{"compound": "dication [Y(C2H4NO2)(H2O)6]²⁺ in water", "system": "dodecahedral, singlet, ligand bound by 1 amine N and 1 carboxyl O; ligand, in any protonation state: glycinate", "method": "B3LYP-D4/C-PCM with no outer waters", "Y-O(carboxy) bond length [angstrom]": 2.277, "yttrium–amine nitrogen bond length [angstrom]": 2.502, "shortest Y–O(water) distance [angstrom]": 2.391, "maximum Y–O(water) bond length [angstrom]": 2.440}